* Ti-doped orthorhombic Pbcn Hf0.75Zr0.25O2 with 3.12% of cation sites doped, fully relaxed, single Hf23Zr8TiO64 SQS: r2SCAN+rVV10 volume per cation 36.37 Å³
* Ca,W-codoped polar orthorhombic HfO2 (Pca2₁) with 6.25% Ca and 6.25% W on the cation sites, zero stress, single Hf28Ca2W2O64 SQS, homogeneous polarization switching via Pbcm, O ions crossing the cation planes: r2SCAN+rVV10 V‡ per cation site 32.54 Å³, theoretical band-gap energy (at the transition state) 2.83 eV
* polar o-HfO2 with 6.25% of the cations replaced by Sc and 1.56% of the O sites left vacant as compensation, on a (111) polar-phase template at -2% epitaxial strain, in its own energetically favored orientation, one Hf30Sc2O63 quasirandom configuration: r2SCAN+rVV10 volume per cation 32.40 Å³, average in-plane stress (positive = tensile, negative = compressive) -8.4 GPa
* polar o-Hf0.5Zr0.5O2 with 3.12% of the cations replaced by Zn and 1.56% of the O sites left vacant as compensation, (111)-oriented film at 0% epitaxial strain, biaxial, one Zr16Hf15ZnO63 special quasirandom structure, uniform switching through the Pbcm phase, oxygen ions passing through the cation planes: r2SCAN+rVV10 V‡ per cation site 33.00 Å³, theoretical band-gap energy (at the transition state) 3.76 eV
* zinc blende ZnO with Zr on 4.17% of the cation sites and compensating vacancies on 4.17% of the cation sites, stress-free, one quasi-random Zn44Zr2O48 cell: r2SCAN+rVV10 volume per cation 23.32 Å³
* polar o-ZrO2 with 6.25% of the cations replaced by Er and 1.56% of the O sites left vacant as compensation, biaxially strained (0%) (001) film, single Zr30Er2O63 SQS, coherent polarization reversal by exchange of the polar and nonpolar spacer layers: r2SCAN+rVV10 (remark: 4f levels left out) V‡ per cation site 34.25 Å³, theoretical band-gap energy (at the transition state) 4.04 eV
* polar o-ZrO2 with 12.5% of the cations replaced by Al and 3.12% of the O sites left vacant as compensation, on a (111) polar-phase template at +2% epitaxial strain, in its own energetically favored orientation, one Zr28Al4O62 quasirandom configuration: r2SCAN+rVV10 (remark: the best-oriented polar phase is strongly distorted) volume per cation 33.88 Å³, average in-plane stress (positive = tensile, negative = compressive) 4.2 GPa
* Na and Al co-doped wurtzite ZnO (25% and 25% of cation sites, respectively), zero external stress, single Zn24Na12Al12O48 SQS cell, lowest-lying free (unconstrained) switching path found, 48-f.u. cell: r2SCAN+rVV10 V‡ per cation site 24.22 Å³, (c/a)_TS 1.545, theoretical band-gap energy (at the transition state) 1.27 eV
* polar orthorhombic (Pca21) ZrO2 with Mg on 3.12% of the cation sites and W on 3.12% of the cation sites, stress-free, one quasi-random Zr30MgWO64 cell, uniform polarization reversal with the polar and spacer layers swapping roles: r2SCAN+rVV10 (remark: the band's highest image may be no saddle; another path to the same state is lower) V‡ per cation site 36.67 Å³, theoretical band-gap energy (at the transition state) 3.48 eV
* sphalerite-type GaN with Mg and Ge occupying 25% and 25% of the cation sublattice, respectively, fully relaxed, single Ga24Mg12Ge12N48 SQS: r2SCAN+rVV10 volume per cation 23.10 Å³
* Zn-Ti co-doped h-BN-like AlN (16.7% Zn, 16.7% Ti of cation sites), constrained to be planar, on a wurtzite-phase (0001) template at -3% epitaxial strain, single quasirandom Al32Zn8Ti8N48 supercell: r2SCAN+rVV10 volume per cation 19.40 Å³, c/a 1.551, average in-plane stress (positive = tensile, negative = compressive) -47.9 GPa
* Hf0.5Zr0.5O2 + 6.25 at.% La + 6.25 at.% Ta (cation basis), orthorhombic Pbca, antipolar, on a (001) polar-phase template at -2% epitaxial strain, in its own energetically favored orientation, one Hf14Zr14La2Ta2O64 quasirandom configuration: r2SCAN+rVV10 volume per cation 33.84 Å³, average in-plane stress (positive = tensile, negative = compressive) -0.1 GPa
* polar orthorhombic (Pca21) ZrO2 with uncompensated vacancies on 1.56% of the O sites, (001) film at -2% biaxial strain, Zr32O63 cell, uniform polarization reversal with the polar and spacer layers swapping roles: r2SCAN+rVV10 V‡ per cation site 33.02 Å³, theoretical band-gap energy (at the transition state) 1.62 eV
* polar orthorhombic (Pca21) HfO2 with Ti on 6.25% of the cation sites, (001) film at +2% biaxial strain, one quasi-random Hf30Ti2O64 cell, uniform polarization reversal with the polar and spacer layers swapping roles: r2SCAN+rVV10 V‡ per cation site 33.97 Å³, theoretical band-gap energy (at the transition state) 3.50 eV
* polar o-HfO2 with 6.25% of the cations replaced by In and 1.56% of the O sites left vacant as compensation, biaxially strained (0%) (001) film, single Hf30In2O63 SQS, coherent polarization reversal by exchange of the polar and nonpolar spacer layers: r2SCAN+rVV10 V‡ per cation site 33.30 Å³, theoretical band-gap energy (at the transition state) 4.16 eV
* Ge,Ce-codoped polar orthorhombic ZrO2 (Pca2₁) with 3.12% Ge and 3.12% Ce on the cation sites, fully relaxed, single Zr30GeCeO64 SQS: r2SCAN+rVV10 volume per cation 34.08 Å³, mean displacement of the anions along the polar axis from the cubic fluorite positions 0.261 Å
* antipolar o-Hf0.5Zr0.5O2 (Pbca) with 6.25% Er cation substitution compensated by 1.56% vacancies on the O sublattice, on a (001) polar-phase template at +2% epitaxial strain, in its own energetically favored orientation, one Hf15Zr15Er2O63 quasirandom configuration: r2SCAN+rVV10 volume per cation 34.25 Å³, average in-plane stress (positive = tensile, negative = compressive) 6.8 GPa
* zinc blende GaN with Ca on 25% of the cation sites and Nb on 12.5% of the cation sites, stress-free, one quasi-random Ga30Ca12Nb6N48 cell: r2SCAN+rVV10 volume per cation 26.17 Å³
* Pbcn-phase HfO2 with La substituting 12.5% of the cations, compensated by O vacancies at 3.12% of O sites, on a (001) polar-phase template at -2% epitaxial strain, in its own energetically favored orientation, one Hf28La4O62 quasirandom configuration: r2SCAN+rVV10 volume per cation 35.73 Å³, average in-plane stress (positive = tensile, negative = compressive) -3.5 GPa
* tetragonal (P42/nmc) Hf0.5Zr0.5O2 with S on 1.56% of the anion sites, stress-free, one quasi-random Hf16Zr16O63S cell: r2SCAN+rVV10 volume per cation 34.00 Å³
* Eu-doped, O-deficient tetragonal ZrO2 (P42/nmc) with Eu on 6.25% of cation sites and compensating vacancies on 1.56% of O sites, fully relaxed, single Zr30Eu2O63 SQS: r2SCAN+rVV10 volume per cation 33.85 Å³
* non-polar orthorhombic (Pbcn) HfO2 with Y on 9.38% of the cation sites and V on 9.38% of the cation sites, stress-free, one quasi-random Hf26Y3V3O64 cell: r2SCAN+rVV10 volume per cation 35.94 Å³
* AlN:As (wurtzite, 4.17% of anion sites substituted), Al48N46As2 cell relaxed to zero stress, spatially uniform P reversal passing through the layered hexagonal configuration: r2SCAN+rVV10 V‡ per cation site 20.40 Å³, (c/a)_TS 1.281, theoretical band-gap energy (at the transition state) 2.86 eV
* (Li, Hf)-codoped AlN in the rocksalt structure (12.5% and 25% of cation sites, respectively), fully relaxed, single Al30Hf12Li6N48 SQS: r2SCAN+rVV10 volume per cation 18.97 Å³